Simulation summary

Within DFT-r2SCAN, Ca12Ni6Ga in Im-3, cubic is found to have a field gradient Vzz (Ca) of 1.99 ×10²¹ V/m², a field gradient's asymmetry (Ca) of 0.20, a quadrupole coupling size (Ca) of 1.96 MHz, a highest NQR line (Ca) of 0.418 MHz, a field gradient Vzz (Ni) of 1.87 ×10²¹ V/m² and a field gradient's asymmetry (Ni) of 0.33.
Within DFT-r2SCAN, V3RhN in Pm-3m, cubic is found to have a field gradient Vzz (V) of -7.29 ×10²¹ V/m², a field gradient's asymmetry (V) of 0.14, a quadrupole coupling size (V) of 9.17 MHz, a highest NQR line (V) of 1.96 MHz, a field gradient Vzz (Rh) of 0.57 ×10²¹ V/m² and a field gradient's asymmetry (Rh) of 0.00.
Within DFT-r2SCAN, Sc2NbRu5Si2 in P4/mbm, tetragonal is found to have a field gradient Vzz (Sc) of -2.13 ×10²¹ V/m², a field gradient's asymmetry (Sc) of 0.60, a quadrupole coupling size (Sc) of 11.3 MHz, a highest NQR line (Sc) of 2.33 MHz, a field gradient Vzz (Nb) of -1.65 ×10²¹ V/m² and a field gradient's asymmetry (Nb) of 0.00.
Within r2SCAN+U, NaNiCo2F8 in Cmmm, orthorhombic is found to have a field gradient Vzz (Na) of 0.68 ×10²¹ V/m², a field gradient's asymmetry (Na) of 0.28, a quadrupole coupling size (Na) of 1.72 MHz, a highest NQR line (Na) of 0.871 MHz, a field gradient Vzz (Ni) of 2.22 ×10²¹ V/m² and a field gradient's asymmetry (Ni) of 0.14.
Within DFT-r2SCAN, Nb12VSn3 in Pmmm, orthorhombic is found to have a field gradient Vzz (V) of -0.49 ×10²¹ V/m², a field gradient's asymmetry (V) of 0.54, a quadrupole coupling size (V) of 0.620 MHz and a highest NQR line (V) of 0.129 MHz.
TlV2SbO8 in Pnma was studied in DFT-r2SCAN, where its field gradient Vzz (Tl) equals -4.59 ×10²¹ V/m², its field gradient's asymmetry (Tl) equals 0.46, its field gradient Vzz (Sb) equals 1.24 ×10²¹ V/m², its field gradient's asymmetry (Sb) equals 0.25, its quadrupole coupling size (Sb) equals 16.2 MHz and its highest NQR line (Sb) equals 4.81 MHz.
Within r2SCAN+U+rVV10, NiBr3 in R-3, rhombohedral is found to have a field gradient Vzz (Ni) of 0.42 ×10²¹ V/m², a field gradient's asymmetry (Ni) of 0.00, a quadrupole coupling size (Ni) of 1.63 MHz, a highest NQR line (Ni) of 0.815 MHz, a field gradient Vzz (Br) of -31.8 ×10²¹ V/m² and a field gradient's asymmetry (Br) of 0.74.
YPtSi in P-6m2, hexagonal was studied in DFT-r2SCAN, where its field gradient Vzz (Y) equals -2.68 ×10²¹ V/m², its field gradient's asymmetry (Y) equals 0.00, its field gradient Vzz (Si) equals 2.25 ×10²¹ V/m² and its field gradient's asymmetry (Si) equals 0.00.
MgMoPd6 in P4/mmm, tetragonal was studied in DFT-r2SCAN, where its field gradient Vzz (Mg) equals 0.29 ×10²¹ V/m², its field gradient's asymmetry (Mg) equals 0.00, its quadrupole coupling size (Mg) equals 1.39 MHz, its highest NQR line (Mg) equals 0.418 MHz, its field gradient Vzz (Mo) equals 1.43 ×10²¹ V/m² and its field gradient's asymmetry (Mo) equals 0.00.
Within r2SCAN+rVV10, BaAcAlSe4 in P21/m is found to have a field gradient Vzz (Ba) of -4.40 ×10²¹ V/m², a field gradient's asymmetry (Ba) of 0.39, a quadrupole coupling size (Ba) of 25.1 MHz, a highest NQR line (Ba) of 12.9 MHz, a field gradient Vzz (Al) of -0.50 ×10²¹ V/m² and a field gradient's asymmetry (Al) of 0.30.
PtCuZn3 in C2/c, monoclinic was studied in DFT-r2SCAN, where its field gradient Vzz (Cu) equals 3.21 ×10²¹ V/m², its field gradient's asymmetry (Cu) equals 0.69, its quadrupole coupling size (Cu) equals 17.1 MHz and its highest NQR line (Cu) equals 9.18 MHz.
Within r2SCAN+rVV10, EuRe2O8 in P-3m1 is found to have a field gradient Vzz (Eu) of 10.2 ×10²¹ V/m², a field gradient's asymmetry (Eu) of 0.00, a quadrupole coupling size (Eu) of 222 MHz, a highest NQR line (Eu) of 66.7 MHz, a field gradient Vzz (Re) of 12.6 ×10²¹ V/m² and a field gradient's asymmetry (Re) of 0.00.